DFT results

a-InGaZnO (In:Ga:Zn = 2:2:1), Ga atom (bonded to 4 O; 2.62 Å from the defect) at interstitial H (charge -1; as H on metal; nearest metals In at 1.7 Å, Ga at 2.5 Å, Ga at 2.6 Å, Ga at 3.3 Å and Ga at 3.3 Å) / r2SCAN (remark: such values missed their lab check; a learned potential made the glass; the structure isn't a minimum in HSE06; usually not the lowest form at this charge) / ⁷¹Ga quadrupolar coupling constant C_Q 34.8 MHz / EFG asymmetry parameter η 0.08
(110) face of bare tantalum, ordered monolayer of the carboxylic acid C13H26O2 (R-COOH → RCOO* + ½ H2, R = dodecyl), 4.35 molecules per square nanometre, with 1 in the computational cell / rev-vdW-DF2 (remark: not checked against measurements) / bare-substrate work function 4.98 eV